Simulation summary

Task: estimate the DFT (LDA) result for Zn3SiO2F6 (space group P-3m1) (remark: doubtful).
Answer: hole mass (harmonic mean over directions) 4.211 m_e

Q: What does r2SCAN+D3(BJ) give for niobium pentaiodide (space group P-1, triclinic) (at a pressure of 6 GPa)?
A: The hole mass (harmonic mean over directions) is 0.355 m_e.